{"compound": "HoScO3", "space_group": "#62", "system": "temp. 300 K", "method": "r²SCAN", "a-axis lattice thermal conductivity [W m-1 K-1]": 2.7, "b-axis lattice thermal conductivity [W m-1 K-1]": 2.8, "c-axis phonon thermal conductivity kph [W m-1 K-1]": 2.7}